Computed values

According to r²SCAN, interstitial Au in Ti2N in P42/mnm has a magnetic moment of Au of 0.0 μB, a relaxation volume of 17.5 Å³, a shortest Au-Ti distance of 2.37 Å and a shortest Au-N distance of 2.68 Å. According to B2GP-PLYP-D3(BJ)//ωB97X-D3(BJ), the gas-phase dissociation SH(OEt) → SH + OEt (remark: not checked against measurements; a structure keeps a stray imaginary mode) has a bond dissociation energy at 0 K of 2.47 eV. According to ωB97M(2)//PBE0-D3(BJ), the gas-phase reaction Mo((CH3)3CN)2Cl2 → Mo((CH3)3CN)(NH)Cl2 + CH3C(CH2)CH3 (remark: the same calculation in ωB97M-V missed its lab check on main-group barriers) has an activation enthalpy at 298 K (one step) of 232.3 kJ/mol. According to ωB97M-V//r²SCAN+rVV10, the reaction Mo(CO)6 → MoC6O6(NH2)* (in which the surface's Si-N bond parts, with what it took from the surface in brackets) at a full inhibitor layer of HCOOH (bound by HCOOH + NH2* → CHO2* + NH3; 4.3 per nm²), less one molecule per cell, on a-Si₃N₄ slab terminated by NH₂ (4.3 nm⁻²) and NH (4.3 nm⁻²) (in-plane cell area 1.16 nm²) (remark: not checked against measurements; its edge-sharing tetrahedra may be unusually reactive; one patch of a glass that a learned potential made; the slab has a lower form) has a reaction energy (from the separated reactants to the adsorbed products) of -0.61 eV. At the rev-vdW-DF2 level, the bond scission of adsorbed CH₂CNCH that gives CHCNCH* and H* on iridium (111) (remark: this method missed its lab check) shows an activation barrier from the adsorbed reactant of 0.41 eV. At the GGA-PBEsol level, a free-standing 2.2 nm thick (111) film of Co in Fm-3m (11 atomic layers, 300 K, current along [1-21]) (remark: not checked against measurements) shows a ballistic conductance per width of 36.3 G₀/nm, a ballistic conductance per cross-sectional area of 1.28 ×10¹⁵ S/m², a ratio to the bulk's ballistic conductance per area of 0.763, a ratio to the bulk's conductivity (at the same constant relaxation time) of 0.778 and a share of the ballistic conductance in the majority spin channel of 38 %. According to rev-vdW-DF2, single K atom on freestanding 1H-NbS₂ monolayer with an S divacancy formed by removing the top and bottom S atoms of one column (as-landed position, N_sheet = 46 with PBC) has a work function (on the atom's side) of 4.93 eV. At the DD-r²SCAN level, a Te-on-O substitution in monoclinic HfO₂ in P2₁/c, monoclinic (3-coordinate O site, mean O–Hf bond length 2.08 Å, spin-only moments 1 μB (charge +1) and 0 μB (charge 0)) (remark: it has rearranged away from the named sites; one charge is never the lowest (negative U)) shows a transition level above valence band (+1/0) of 3.09 eV and a transition level below conduction band (+1/0) of 3.49 eV.